First-principles data

compound	symmetry	theory	remark	formation enthalpy [eV atom⁻¹]
Fe4LaSr3C4	I4mm	PBEsol	-	-0.15
sodium hexafluorohafnate (Na2HfF6)	P-62m	BLYP	-	-3.48
NaGeP	R3m	optB88-vdW	-	-0.34
Sn3Ge7	R3m	PET-OMAD-S (machine-learned potential)	-	0.07
Pt4PdLa	Cmmm	rev-vdW-DF2	doubtful: it includes the strain energy of another functional's geometry	-0.71
BaRbP	F-43m	HSE06	doubtful: it includes the strain energy of another functional's geometry	-0.69
Ti4SeS	P-6m2	SOGGA	-	-0.93
BaC2N2Se2	C2/c	r2SCAN	-	-0.48
RuRhZnSn	F-43m	r2SCAN	-	-0.33
IrMo3	P2/m	PET-OMat-S (machine-learned potential)	-	0.03
BaRhGeSi2	I4mm	PET-OMat-S (machine-learned potential)	-	-0.52
Ba2SrNSb	P4/mmm	PET-MAD-S 1.6+D3(BJ) (machine-learned potential)	-	-1.11